Calculations on arsenopyrite-type RuSbTe [P21/c] with DFT (PBEsol) yield a frequency of the lowest Γ-point optical mode (negative values denote imaginary frequencies) of 78.82 1/cm, an average κ<sub>L</sub> at 300 K of 18.41 W/m-K and an isotropic average of the lattice thermal conductivity tensor at 300 K in the absence of isotopic disorder of 19.48 W/m-K.

Calculations on Ba2TaS2Se2 [I4/mmm] with hybrid DFT (HSE06) yield a frequency of the lowest Γ-point optical mode (negative values denote imaginary frequencies) of 60.43 1/cm.

Calculations on Cu<sub>2</sub>SnS<sub>3</sub> (dicopper tin trisulfide) [Imm2] (under 3 GPa) with DFT (r2SCAN) yield a frequency of the lowest Γ-point optical mode (negative values denote imaginary frequencies) of 62.37 1/cm.

With DFT (r2SCAN), we obtain for K<sub>2</sub>Mg<sub>2</sub>Si<sub>2</sub>O<sub>7</sub> [P-31m] a frequency of the lowest Γ-point optical mode (negative values denote imaginary frequencies) of 138.3 1/cm, an average κ<sub>L</sub> at 300 K of 7.583 W/m-K, a κ<sub>L</sub> (⊥ c, 300 K) of 6.542 W/m-K, a lattice thermal conductivity κ<sub>L</sub> along c at 300 K of 9.665 W/m-K and an isotropic average of the lattice thermal conductivity tensor at 300 K in the absence of isotopic disorder of 7.687 W/m-K.